First-principles data

bare Si(111), with adatoms and rest atoms (2×2), surface Si atom (bonded to H and 3 Si; 1.1 Å below the adsorbate-free surface's top heavy atom) beside reacted EtSH (split into C2H5S (on Si) and H (on Si)), coverage 0.65 per nm²
functional: r2SCAN ΔSCF on r2SCAN+rVV10 geometries
remark: its lab check passed, but had no case like this; the real surface's full reconstruction is left out; other products may be lower
core-level Si 2p3/2 binding energy (from the vacuum level of the adsorbate-free surface, calibrated to one measured line): 104.30 eV
core-level Si 2p3/2 binding-energy shift (relative to the substrate's own line): 0.22 eV
initial-state part of the Si 2p3/2 shift (relative to the substrate's own line): -0.09 eV
final-state (screening) part of the Si 2p3/2 shift (relative to the substrate's own line): 0.31 eV

Ge(100)-(2×1), with one H on each dimer atom, Si atom (in Cl5Si2; bonded to 3 Cl and Si) of the adsorbed product of the step Ge-H* + Si2Cl6 → Ge-Si(SiCl3)Cl2* + HCl (SiCl3 = trichlorosilyl), coverage 0.78 per nm²
functional: HSE06 ΔSCF on r2SCAN+rVV10 geometries
remark: its lab check passed, but had no case like this; the product may have lower forms
core-level Si 2p3/2 binding energy (from the vacuum level of the adsorbate-free surface, calibrated to one measured line): 107.52 eV

fully dehydroxylated α-quartz SiO₂(0001) face with surface siloxane bridges, surface Si atom (bonded to 4 O, and to O of the adsorbate; 0.3 Å below the adsorbate-free surface's top heavy atom) beside intact adsorbed AlMe2(OiPr), coverage 0.70 per nm²
functional: PBEsol ΔSCF on r2SCAN+rVV10 geometries
remark: its lab check passed, but had no case like this
core-level Si 2p3/2 binding energy (from the vacuum level of the adsorbate-free surface, calibrated to one measured line): 108.81 eV
core-level Si 2p3/2 binding-energy shift (relative to the substrate's own line): 0.07 eV

bare β-Si3N4(10-10), surface Si atom (bonded to 3 N, and to C of the adsorbate; 0.5 Å above the adsorbate-free surface's top heavy atom; one of 2 alike) beside reacted InMe3 (split into CH3In (on N) and 2 × CH3 (on Si)), coverage 0.76 per nm²
functional: HSE06 ΔSCF on r2SCAN+rVV10 geometries
remark: its lab check passed, but had no case like this; other products may be lower
core-level Si 2p3/2 binding energy (from the vacuum level of the adsorbate-free surface, calibrated to one measured line): 107.50 eV
core-level Si 2p3/2 binding-energy shift (relative to the substrate's own line): 0.06 eV

hydroxylated rutile SnO2(110), with 4.7 terminal OH and 4.7 bridging OH per nm², Si atom (in Cl5Si2; bonded to 2 Cl and Si, and to O of the surface) of the adsorbed product of the step O-H* + Si2Cl6 → O-Si(SiCl3)Cl2* + HCl (SiCl3 = trichlorosilyl), coverage 0.78 per nm²
functional: HSE06 ΔSCF on r2SCAN+rVV10 geometries
remark: its lab check passed, but had no case like this; the product may have lower forms
core-level Si 2p3/2 binding energy (from the vacuum level of the adsorbate-free surface, calibrated to one measured line): 107.56 eV